Formula; System; Theory; Height of the carbon atom over the uppermost atoms of the pristine surface [Å]; Δr(C) relative to the lattice site [Å]; Nearest-neighbor C–Co distance [Å]; Nearest-neighbor C–Si distance [Å]; Bader charge of the carbon atom [e]; Maximum atomic displacement d_max in the host [Å]
C substituting for one Si atom in the top layer of the Co/Si-terminated CoSi2(110) surface; carbon relaxes away from the ideal site; rev-vdW-DF2; 0.03; 0.82; 1.83; 1.96; -1.05; 1.06